Q: What does r²SCAN give for Ta3Cu2 in I4/mmm?
A: The mean atomic volume is 15.6 Å^3/atom.

Task: estimate the r2SCAN+rVV10 result for GeSb3Se6 in R3.
Answer: mean atomic volume 30.0 Å^3/atom